* tetragonal LiHf2TiN4 (space group #119): r²SCAN magnetic moment per atom 0.00 μ_B/atom
* cubic Os2TiGe (space group #225): r²SCAN magnetic moment per atom 0.00 μ_B/atom